Simulation summary

La6AsSe5 in C2/m | r2SCAN+rVV10 | σ_abs/V for a small spherical nanoparticle in water at λ = 400–700 nm 19 μm²/μm³ | σ_abs/V for a small spherical nanoparticle in water at λ = 700–1350 nm 28 μm²/μm³